Q: What does PBE-D3 give for Ge(iPr)Cl2(N(C(C)C)C(C)CF), 400 °C?
A: The ΔE of reaction on oxide is -0.51 eV, the log₁₀ of the selectivity S for oxide is 1.24 and the log10 of the precursor exposure needed to coat the hole, in Pa·s is 3.21.

Task: estimate the DD-r2SCANH with spin-orbit coupling result for Cl<sub>3</sub>O<sub>2</sub>Pb<sub>2</sub>Tl (No. 12).
Answer: bandgap difference (lowest direct − fundamental, DD-r2SCANH) 0.31 eV

Task: estimate the r²SCAN result for O<sub>6</sub>PbSi<sub>2</sub> (No. 162).
Answer: calculated direct band gap 1.75 eV

Q: What does r2SCAN+rVV10 give for the (10-12) surface of Ba3(BO3)P (P63/mmc)?
A: The surface energy γ is 0.8 J m-2.

Task: estimate the r²SCAN result for ScCoNi intermetallic (No. 160) (remark: the magnetic order is undecided).
Answer: total magnetic moment per atom 0.4 μB/atom

Q: What does PBEsol give for Al2O3: the α-Al2O3(0001) surface with 1 C, 1 F, 1 O and 1 H added, structure e4b721?
A: The ΔE vs. initial structure is -7.93 eV.

Task: estimate the HSE result for wurtzite-derived BeN<sub>2</sub>Si.
Answer: formation energy per atom -1.3 eV per atom

Q: What does r²SCAN give for the scandium copper germanide Sc<sub>3</sub>Cu<sub>4</sub>Ge<sub>4</sub> (No. 71)?
A: The mass per unit volume is 6.53 g/cc, the energy relative to the most stable decomposition products is -39 meV/atom, the E<sub>coh</sub> per atom is 4.54 eV per atom and the DOS at E<sub>F</sub> is 0.20 per eV per atom.

Task: estimate the r2SCAN+rVV10 result for BrClGdI (No. 36).
Answer: mass per unit volume 5.50 g/cc, energy relative to the most stable decomposition products 26 meV/atom and E<sub>coh</sub> per atom 4.24 eV per atom

Q: What does the learned potential PET-MAD, at its own relaxed structure and not DFT's give for Li2ScMoN3 (R-3m)?
A: The mean atomic volume of the MLFF-optimized structure is 9.48 Å3/atom, the ML-potential energy of formation for structures optimised with the same potential is -1.126 eV per atom and the MLIP energy above competing phases (MLIP-relaxed structures) is 65 meV/atom.

Task: estimate the GGA-PBE result for CsBa<sub>2</sub>Au<sub>5</sub>Sn intermetallic (No. 156).
Answer: largest atom-resolved magnetic moment 0.10 μB, μ_0M_s 0.02 T, magnitude of the spin polarisation P at the Fermi energy 10 % and E(lowest non-FM order) − E(FM) 9 meV per magnetic atom

Task: estimate the r²SCAN result for a (111) slab of fluorite-type F<sub>2</sub>Mg.
Answer: surface energy γ 0.5 J m-2